* (11-20)-oriented Al2 As3 Ga3 P2 surface in R3m, 6.0 Å thin film: SCAN (remark: doubtful: it includes the strain energy of another functional's geometry) surface energy σ 0.9 J/m^2
* LaCu₂Si₂ (lanthanum copper silicide) in I4/mmm: GGA-PBEsol average DOS within approximately ±0.2 eV of the Fermi level 0.287 states/eV per atom
* C1 Hf1 N2 Ti2 in P3m1, biaxially strained by +1% in the (0001) plane: r²SCAN average DOS within approximately ±0.4 eV of the Fermi level 0.342 states/eV per atom
* Li1 O6 Sb1 Sr3 in R-3c, Mn_Li, 1 out of 4: GGA-PBE unit-cell parameter a 9.914 Å, lattice parameter c 11.41 Å, average of the 6 shortest interatomic distances from the doping site 2.300 Å, relative change in volume per atom 1.550 %
* CsCl-type SmCd: PET-OMat-S (machine-learned potential) E_form -0.3 eV atom⁻¹
* BiInSe₃ (bismuth indium selenide), neutral V_Se (next to 3 Bi and 3 In) in a sheet, 35-atom supercell: GGA-PBEsol (remark: doubtful) CBM depth below vacuum 4.5 eV
* Ni3AgAl6 in P-3m1: GGA-PBEsol average DOS within approximately ±0.4 eV of the Fermi level 0.231 states/eV per atom, formation energy referenced to the P-3m1 phases of Ag₂Al₃ and Ni₂Al₃ 16.25 meV per atom
* YScInN₃ (yttrium scandium indium nitride) in I4mm: r²SCAN E_form -1.3 eV atom⁻¹